At the DFT-r2SCAN level, wurtzite-derived Mg₂PN₃ shows a mean on-site interatomic force constant (IFC) for Mg of 176 N/m, a mean on-site interatomic force constant (IFC) for P of 734 N/m and a mean on-site interatomic force constant (IFC) for N of 365 N/m. According to DFT-r2SCAN, lithium gallium sulfide [Pna2₁] has an ε(0) of 7. At the HSE06+SOC level, n-type carriers in YZnGe [P6₃/mmc] shows a Seebeck coefficient at 900 K and a carrier concentration of 1e+18 cm⁻³ of -18 μV K⁻¹, a Seebeck coefficient at 900 K and a carrier concentration of 1e+19 cm⁻³ of -18 μV K⁻¹, a Seebeck coefficient at 900 K and a carrier concentration of 1e+20 cm⁻³ of -18 μV K⁻¹ and a Seebeck coefficient at 900 K and a carrier concentration of 1e+21 cm⁻³ of -15 μV K⁻¹. According to r2SCAN+U and HSE06, Na2Ni(SeO4)2·2H2O [P-1] has a highest polar longitudinal optical phonon frequency of 3474 1/cm. According to DFT-r2SCAN, monazite-type praseodymium orthophosphate has a mean on-site interatomic force constant (IFC) for Pr of 203 N/m, a mean on-site interatomic force constant (IFC) for P of 1014 N/m and a mean on-site interatomic force constant (IFC) for O of 334 N/m. At the DFT-r2SCAN level, CaIn₅O₈ [F-43m] shows a Drude plasma frequency of 2.7 eV, a ⟨v_F²⟩^(1/2) of 0.64 ×10⁶ m/s, a spin-summed density of states at the Fermi energy of 0.09 per eV per atom, an EPC constant λ of 0.97, a λ_tr of 1.04 and a λ_tr-weighted median phonon energy of 24 meV. According to HSE06+SOC, n-type carriers in Ag₃NSeO₃ [R3c] has a Seebeck coefficient at 600 K and a carrier concentration of 1e+18 cm⁻³ of -477 μV K⁻¹, a Seebeck coefficient at 600 K and a carrier concentration of 1e+19 cm⁻³ of -282 μV K⁻¹ and a Seebeck coefficient at 600 K and a carrier concentration of 1e+20 cm⁻³ of -112 μV K⁻¹. According to DFT-r2SCAN, barium pyrosulfate [P-1] has a highest polar longitudinal optical phonon frequency of 1348 1/cm. At the r2SCAN+rVV10 level, Sr₆Te₃SeS₂ [C2/m] shows a Sr RMS displacement per axis at 0 K of 0.044 Å, a Te RMS displacement per axis at 0 K of 0.040 Å, a Se RMS displacement per axis at 0 K of 0.045 Å and a S RMS displacement per axis at 0 K of 0.056 Å. At the DFT-r2SCAN level, Mg3PdO2(BO3)2 [C2/m] (at 600 K) shows a median phonon group velocity (heat-carrying modes, κ_max direction) of 3.3 km s⁻¹ and a median relaxation time of heat-carrying phonons along the highest-κ direction of 3.9 ps. At the DFT-HSE06 level, the La 3d5/2 level in Ba₂LaNbO₆ [C2/m] shows a binding energy relative to the valence band maximum of 826.34 eV. According to r2SCAN+SOC, YPSe2S2 [P-1] has an intrinsic electron or hole concentration at 900 K of 7.8e+15 per cm³. At the HSE06+SOC level, electrons in Tl2Hg2PdCl8 [C2/m] shows a Seebeck coefficient at room temperature and a carrier concentration of 1e+18 cm⁻³ of -692 μV K⁻¹, a Seebeck coefficient at room temperature and a carrier concentration of 1e+19 cm⁻³ of -494 μV K⁻¹, a Seebeck coefficient at room temperature and a carrier concentration of 1e+20 cm⁻³ of -294 μV K⁻¹ and a Seebeck coefficient at room temperature and a carrier concentration of 1e+21 cm⁻³ of -86 μV K⁻¹. According to PBEsol+SOC, Ta₅As₄ [I4/m] has a Drude plasma frequency of 2.5 eV, a ⟨v_F²⟩^(1/2) of 0.35 ×10⁶ m/s, a logarithmic moment ω_ln of the Eliashberg function of 17 meV, an α²F(ω)/ω-weighted RMS phonon energy of 20 meV, an EPC constant λ × second moment of the phonon energy ⟨ω²⟩ of 120 meV² and a median phonon energy weighted by α²F(ω)/ω of 17 meV. At the DFT-r2SCAN level, selenium(IV) oxide [P4₁2₁2] shows an ordinary index of refraction n_o (E ⊥ c) of 2.098 and a refractive index for light polarized along the c axis of 2.212. Experiment gives SeO2 (P42/mbc) a refractive index of 1.76 (at 589 nm, in the basal plane) and a refractive index of 1.76 (at 589 nm). According to HSE06+SOC, n-type carriers in BaSb [P-62m] has a Seebeck coefficient at 600 K and a carrier concentration of 1e+18 cm⁻³ of -505 μV K⁻¹, a Seebeck coefficient at 600 K and a carrier concentration of 1e+19 cm⁻³ of -342 μV K⁻¹, a Seebeck coefficient at 600 K and a carrier concentration of 1e+20 cm⁻³ of -174 μV K⁻¹ and a Seebeck coefficient at 600 K and a carrier concentration of 1e+21 cm⁻³ of -72 μV K⁻¹.